compound, symmetry, method, first-neighbor distance r(V–Ru) [angstrom], first-neighbor distance r(Ru–Ge) [angstrom]
V5Ru6Ge, P2/m, r²SCAN, 2.53, 2.54